Computed values

| Compound | Functional | Remark | Adsorption energy of the adatom attached to the step from the lower terrace, free-atom reference (negative = bound) [eV] |
|---|---|---|---|
| single rhodium adatom at a close-packed step of Cu(100) | RPBE | the same calculation in r2SCAN+rVV10 missed its lab check on metal adatoms; the adatom is metastable, as it's lower once it enters or rearranges the surface | -4.007 |
| single iridium adatom at a close-packed step of Rh(100) | DFT (PBEsol) | the same calculation in r2SCAN+rVV10 missed its lab check on metal adatoms | -7.499 |